crystal; space group; system; theory; theoretical band gap [eV]; measured
trigonal Hf4SnS6Se4; P3m1, trigonal; -; r2SCAN+D3(BJ)-ATM; 0.86; -
orthorhombic Ir2CuAgAl4; C222, orthorhombic; -; DFT-HSE06; 0.00; -
tetragonal GaAl2As3; I-4m2, tetragonal; biaxially strained by -2.4% in the (110) plane; HSE12; 2.07; -
hexagonal YCu; P63/mmc, hexagonal; -; DFT-HSE06; 0.00; YCu (B2 (CsCl type), Pm-3m): band gap = 0 eV (a metal, no gap)